DFT results

r²SCAN predicts that the (111) face of β-Y₂Si₂O₇ has a surface energy of 1.34 J/m².
r2SCAN+rVV10 gives Ca₂GaSbO₆ in No. 14 a volume of 11.3 Å³ per atom.